NaU(SO4)2·H2O (space group P3221) by r2SCAN+U → mean Bader charge (Na) 0.92 e, mean Bader charge (U) 2.38 e, mean Bader charge (H) 0.63 e, mean Bader charge (S) 4.08 e, mean Bader charge (O) -1.41 e
C12H10O2PbS2 (space group P21/c) by r2SCAN+rVV10 → mean Bader charge (Pb) 1.12 e, mean Bader charge (H) 0.18 e, mean Bader charge (C) 0.04 e, mean Bader charge (O) -1.22 e, mean Bader charge (S) -0.47 e
Ag2Al3HfNiZr2 (space group Amm2) by r²SCAN → mean Bader charge (Hf) 1.51 e, mean Bader charge (Zr) 1.50 e, mean Bader charge (Ni) -2.81 e, mean Bader charge (Ag) -2.24 e, mean Bader charge (Al) 0.93 e
AgGaAl2 intermetallic (space group C2/c) by r²SCAN → mean Bader charge (Ag) -0.87 e, mean Bader charge (Ga) -0.56 e, mean Bader charge (Al) 0.71 e